Calculations on LiGe2N3 (space group Cmc21) with Boltzmann equation in the hybrid HSE06 yield a highest-to-lowest directional ratio of lattice thermal conductivity κl at 300 K obtained by solving the BTE with HSE06 of 1.51, a HSE06 Boltzmann-transport lattice thermal conductivity κl along the poorest-conducting direction at 300 K of 37.64 W/mK, a mean fractional phonon linewidth ⟨Γ/ω⟩ at T = 300 K from HSE06 of 0.5 % and an orientationally averaged κph at T = 300 K from the BTE with HSE06 force constants of 48.13 W/mK. With r2SCAN, we obtain for the (100) surface of K3Pt4Pb4 (space group I-43m) a γ_surf of 0.54 J m-2. With Boltzmann equation in r2SCAN+U, we obtain for MgNi4O8 (space group R-3m) (remark: without scattering by spins) a lattice thermal conductivity anisotropy κ_max/κ_min at 300 K (r2SCAN+U) of 4.59, a r2SCAN+U phonon thermal conductivity at 300 K in the direction of poorest heat conduction of 9.68 W/mK and an average lattice thermal conductivity at 300 K from the Boltzmann transport equation with r2SCAN+U of 32.86 W/mK. Calculations on the (001) facet of lead zirconate titanate 50/50 (Pb2ZrTiO6) (space group I4mm) with r2SCAN yield a γ_surf of 0.75 J m-2. Calculations on ZnMnSn2O6 (space group R3) with r2SCAN+U yield a magnetization M of 0.00 μB per atom. With r2SCAN, we obtain for Y2MgPd2 (space group P4/mbm) a density of 6.19 g/cm3, a ΔE vs. competing phases of 3 meV per atom, a crystal binding energy relative to isolated atoms of 4.41 eV atom⁻¹ and a D(EF) of 0.71 per eV per atom. With TASK, we obtain for cadmium diarsenide (CdAs2) (space group I4122) a calculated Eg,dir^TASK − Eg,fund^TASK of 0.77 eV. Calculations on monoclinic zirconium(IV) molybdate (space group C2/c) with r2SCAN+rVV10 yield an electron density-of-states effective mass of 2.16 m_0, a hole density-of-states effective mass of 6.04 m_0, a closest approach in energy of the next band to the lowest conduction band in the vicinity of the CBM of 0.12 eV, an electron effective mass in the lightest direction of 1.26 m_0, a maximum directional electron effective mass of 3.32 m_0 and a splitting between the spin-up and spin-down conduction band minima of 0.00 eV.